DFT results

r2SCAN run on orthorhombic Pd6Al5 (space group Immm, no. 71) finished: Drude plasma frequency = 5.65 eV, rms band velocity at the Fermi level = 7.45 ×10⁵ m/s, bulk resistivity × electron mean free path = 12.5 ×10⁻¹⁶ Ω m², minimum plasma energy ħω_p = 5.16 eV, plasma frequency along the direction where it is highest = 6.27 eV, product of resistivity and electron mean free path along the most favourable axis = 10.5 ×10⁻¹⁶ Ω m²
r2SCAN run on monoclinic SnTaSe2 (space group C2, no. 5) finished: Drude plasma frequency = 3.63 eV, rms band velocity at the Fermi level = 5.84 ×10⁵ m/s, bulk resistivity × electron mean free path = 24.0 ×10⁻¹⁶ Ω m², minimum plasma energy ħω_p = 2.47 eV, plasma frequency along the direction where it is highest = 4.31 eV, product of resistivity and electron mean free path along the most favourable axis = 16.9 ×10⁻¹⁶ Ω m²
r2SCAN run on rhombohedral Ca6Mg7 (space group R-3m, no. 166) finished: Drude plasma frequency = 4.24 eV, rms band velocity at the Fermi level = 5.25 ×10⁵ m/s, bulk resistivity × electron mean free path = 15.2 ×10⁻¹⁶ Ω m², minimum plasma energy ħω_p = 4.18 eV, plasma frequency along the direction where it is highest = 4.27 eV, product of resistivity and electron mean free path along the most favourable axis = 15.2 ×10⁻¹⁶ Ω m²
r2SCAN run on Mn3Co4Ge (space group I4/mmm) finished: Drude plasma frequency = 2.82 eV, rms band velocity at the Fermi level = 2.28 ×10⁵ m/s, bulk resistivity × electron mean free path = 16.9 ×10⁻¹⁶ Ω m², minimum plasma energy ħω_p = 2.74 eV, plasma frequency along the direction where it is highest = 2.95 eV, product of resistivity and electron mean free path along the most favourable axis = 16.7 ×10⁻¹⁶ Ω m²
r2SCAN run on orthorhombic Sr2BiO4 (space group Pbam, no. 55) finished: Drude plasma frequency = 1.72 eV, rms band velocity at the Fermi level = 2.48 ×10⁵ m/s, bulk resistivity × electron mean free path = 43.0 ×10⁻¹⁶ Ω m², minimum plasma energy ħω_p = 1.27 eV, plasma frequency along the direction where it is highest = 2.36 eV, product of resistivity and electron mean free path along the most favourable axis = 23.2 ×10⁻¹⁶ Ω m²
r2SCAN run on cubic Ca3MgO (space group Pm-3m, no. 221) finished: Drude plasma frequency = 3.96 eV, rms band velocity at the Fermi level = 5.32 ×10⁵ m/s, bulk resistivity × electron mean free path = 17.1 ×10⁻¹⁶ Ω m²
r2SCAN run on orthorhombic Rh2Zn5Ga (space group Pbam, no. 55) finished: Drude plasma frequency = 5.29 eV, rms band velocity at the Fermi level = 6.38 ×10⁵ m/s, bulk resistivity × electron mean free path = 11.9 ×10⁻¹⁶ Ω m², minimum plasma energy ħω_p = 4.92 eV, plasma frequency along the direction where it is highest = 5.82 eV, product of resistivity and electron mean free path along the most favourable axis = 10.5 ×10⁻¹⁶ Ω m²
r2SCAN run on cubic NiHf2S4 (space group Fd-3m, no. 227) finished: Drude plasma frequency = 1.14 eV, rms band velocity at the Fermi level = 2.30 ×10⁵ m/s, bulk resistivity × electron mean free path = 92.8 ×10⁻¹⁶ Ω m²
r2SCAN run on monoclinic Fe3Co (space group P2/m, no. 10) finished: Drude plasma frequency = 6.25 eV, rms band velocity at the Fermi level = 7.29 ×10⁵ m/s, bulk resistivity × electron mean free path = 10.9 ×10⁻¹⁶ Ω m², minimum plasma energy ħω_p = 5.94 eV, plasma frequency along the direction where it is highest = 6.49 eV, product of resistivity and electron mean free path along the most favourable axis = 9.45 ×10⁻¹⁶ Ω m²
r2SCAN run on tetragonal Pd5CuAg4 (space group P4/mmm, no. 123) finished: Drude plasma frequency = 6.70 eV, rms band velocity at the Fermi level = 8.23 ×10⁵ m/s, bulk resistivity × electron mean free path = 9.77 ×10⁻¹⁶ Ω m², minimum plasma energy ħω_p = 6.01 eV, plasma frequency along the direction where it is highest = 7.02 eV, product of resistivity and electron mean free path along the most favourable axis = 8.39 ×10⁻¹⁶ Ω m²
r2SCAN run on tetragonal Sr2Ir3CuGe4 (space group P-4m2, no. 115) finished: Drude plasma frequency = 3.89 eV, rms band velocity at the Fermi level = 4.53 ×10⁵ m/s, bulk resistivity × electron mean free path = 15.7 ×10⁻¹⁶ Ω m², minimum plasma energy ħω_p = 2.15 eV, plasma frequency along the direction where it is highest = 4.51 eV, product of resistivity and electron mean free path along the most favourable axis = 11.9 ×10⁻¹⁶ Ω m²
r2SCAN run on tetragonal CaY3Zn4 (space group P4/mmm, no. 123) finished: Drude plasma frequency = 3.83 eV, rms band velocity at the Fermi level = 4.83 ×10⁵ m/s, bulk resistivity × electron mean free path = 17.0 ×10⁻¹⁶ Ω m², minimum plasma energy ħω_p = 3.60 eV, plasma frequency along the direction where it is highest = 4.27 eV, product of resistivity and electron mean free path along the most favourable axis = 14.3 ×10⁻¹⁶ Ω m²